Computed values

PBEsol on HSE06 geometries predicts that the W_Hf–Sn_Hf center in monoclinic HfO2 (q = +1, S = 1/2, approximately C1 symmetry) has an integrated spin density summed over all Hf sites of 0.06 electrons, an integrated spin density summed over all O sites of 0.26 electrons, an integrated spin density summed over all Sn sites of 0.00 electrons and an integrated spin density summed over all W sites of 0.68 electrons.